Simulation summary

[GGA-PBEsol] MgV2Ga4 (I4/mmm, #139), Ta_V defect, substituted fraction x = 1/8 (remark: doubtful: the cells may be in different spin or electronic states, so their differences needn't come from the stated change): substitution energy = 0.21 eV
[r²SCAN] Y3PdAg2 (P-3m1, #164), Li_Pd defect, substituted fraction x = 1/6: substitution energy = 1.77 eV
[r²SCAN] Ir2Ni5Ga (Fmmm), Al substituting for Ga, 1 in 4: substitution energy = -0.65 eV
[LDA] HfPt2S3Se3 (P3m1, #156), Br_S defect (site 1 of 3), substituted fraction x = 1/12 (remark: doubtful: it includes the strain energy of another functional's geometry): substitution energy = 0.87 eV
[HSE06] Y2Ir4NiGa3 (C222, #21), Al_Ga defect (4-fold site), substituted fraction x = 1/9 (remark: doubtful: it includes the strain energy of another functional's geometry): substitution energy = -0.49 eV
[HSE06] HfZr3CN3 (P4mm, #99), W_Zr defect (next to 6 N), substituted fraction x = 1/12 (remark: doubtful: it includes the strain energy of another functional's geometry): substitution energy = 4.26 eV
[SevenNet-l3i5 (machine-learned potential)] Si2CN4 (Pc, #7), Si-site vanadium, substituted fraction x = 1/8: substitution energy = 1.62 eV
[HSE06] NaLa2TaO6 (R3), N substituting for O (site 1 of 2), 1 in 24: substitution energy = 5.55 eV
[LDA] TaMoS2Se2 (P3m1), Sb substituting for Se (site 1 of 4), 1 in 12 (remark: doubtful: it includes the strain energy of another functional's geometry): substitution energy = 1.94 eV
[HSE06] SnSi6Ge7 (Cm, #8), C_Ge defect (site 7 of 7), substituted fraction x = 1/21: substitution energy = 1.58 eV
[LDA] BiAlO3 (P4mm, #99), Cd_Al defect, substituted fraction x = 1/8 (remark: doubtful: it includes the strain energy of another functional's geometry): substitution energy = 7.18 eV
[r²SCAN] CoNi3GeSi3 (Pmm2, #25), Au_Ni defect (10-fold site), substituted fraction x = 1/12: substitution energy = 1.74 eV
[GGA-PBEsol] Sc3In5 (Cmmm, #65), Al_In defect (site 3 of 3), substituted fraction x = 1/20: substitution energy = 0.15 eV
[HSE06] Nb3Rh (Pm-3n, #223), Ti_Nb defect, substituted fraction x = 1/24 (remark: doubtful: it includes the strain energy of another functional's geometry): substitution energy = -0.31 eV
[GGA-PBEsol] Rb4Cl3Br (I4/mmm), substitutional K impurity at the Rb site (next to 2 Br and 4 Cl), 1 out of 16: substitution energy = 0.02 eV
[GGA-PBEsol] Ti2Al (I4/mmm), Cd substituting for Al, 1 in 9: substitution energy = 0.79 eV